Simulation summary

LDA gives CoFeSiTi (F4̄3m) (+1.5% (001) biaxial strain) (remark: doubtful: the smearing may have much effect on the result) a spin polarisation near the Fermi level of 49.53 % and a largest spin moment on one atom of 0.516 μB.
MS-PBEl gives PtNiSi (F-43m) (on the lattice of PtPdSi) a spin polarisation near the Fermi level of 18.07 %.
MS-PBEl predicts that Au₂CrO₂ (P3̄m1) (+0.5% (0001) biaxial strain) has a spin polarisation near the Fermi level of 85.01 % and a largest spin moment on one atom of 2.690 μB.
r2SCAN gives Cd₆Co₂Ni₃Rh (Immm) (remark: doubtful: two programs disagree under PBEsol) a spin polarisation near the Fermi level of -13.24 %.
GAM gives Ba₂F₂OSe₂V₂ (I4/mmm) (remark: not the ground state) a spin polarisation near the Fermi level of 99.53 % and a largest spin moment on one atom of 2.675 μB.
WC predicts that ErFe2Si2 (I4/mmm) (-2% biaxial strain in the (001) plane) has a spin polarisation near the Fermi level of -70.11 % and a largest spin moment on one atom of 2.565 μB.
PBEsol predicts that Ta2Ti3N5 (P-6m2) (on the lattice of Ta2W3N5) has a spin polarisation near the Fermi level of -4.00 % and a largest spin moment on one atom of 0.351 μB.
PBEsol predicts that HLiPr₂Se₃ (Immm) has a spin polarisation near the Fermi level of 99.67 % and a largest spin moment on one atom of 1.957 μB.
WC predicts that MnPd₇ (Fm3̄m) (remark: not the ground state; doubtful) has a spin polarisation near the Fermi level of -12.65 %.
r2SCAN+D3(BJ) gives BaIr (R3̄m) (remark: doubtful) a spin polarisation near the Fermi level of -23.21 %.
HSE06 gives Ag₃Ni (C2/m) (remark: doubtful) a spin polarisation near the Fermi level of -5.14 % and a highest zone-centre vibration of the computed cell of 194.5 cm⁻¹.
HSE06 predicts that NdPt₃Rh₂ (Cmmm) has a spin polarisation near the Fermi level of 1.58 % and a largest spin moment on one atom of 3.027 μB.
r2SCAN gives CaCuF₆ (R3̄) (-0.8% (0001) biaxial strain) a spin polarisation near the Fermi level of 100 %, a largest spin moment on one atom of 0.660 μB, an energy relative to the unstrained cell of 0.096 meV/atom and a mean in-plane stress, positive in tension of -0.322 GPa.
PBEsol gives ordered EuS₀.₂₅Te₀.₇₅ (C2/m) a spin polarisation near the Fermi level of 94.91 % and a largest spin moment on one atom of 6.806 μB.
PBEsol predicts that AlFe (Imma) (P = 4 GPa) (remark: doubtful: the cells may differ in a second way, such as a distortion that only some of them made, so their differences needn't come from the stated change) has a spin polarisation near the Fermi level of -15.73 %.
PBEsol predicts that BaEu4Y (P4/mmm) (on the lattice of BaEu4Ca) has a spin polarisation near the Fermi level of 28.33 % and a largest spin moment on one atom of 7.287 μB.
HSE03 predicts that AlH₆Ti (R3̄) (constrained to the CrAlH₆ lattice) has a spin polarisation near the Fermi level of 100 % and a largest spin moment on one atom of 0.631 μB.
WC gives AuCo₄Sc (F4̄3m) a spin polarisation near the Fermi level of -80.64 % and a largest spin moment on one atom of 1.524 μB.
rev-vdW-DF2 predicts that Ti3Rh2Ag (P4/mmm) has a spin polarisation near the Fermi level of 3.32 % and a largest spin moment on one atom of 0.353 μB.
PBEsol gives karelianite (O₃V₂) ([0001] axis strained uniaxially by +1.6%) (remark: doubtful: two programs disagree under PBEsol) a spin polarisation near the Fermi level of -0.80 %.
PBEsol predicts that CaF₆InMn (P312) has a spin polarisation near the Fermi level of 100 % and a largest spin moment on one atom of 3.527 μB.
PBEsol gives RhNiAg4 (Pmmm) (on the lattice of RhPdAg4) (remark: doubtful) a spin polarisation near the Fermi level of -21.93 %.
MS2 gives BCo (P6₃/mmc) (constrained to the IrB lattice) a spin polarisation near the Fermi level of -11.23 %.
LDA+U predicts that GdO₄Sr (Cm) has a spin polarisation near the Fermi level of 87.10 % and a largest spin moment on one atom of 6.853 μB.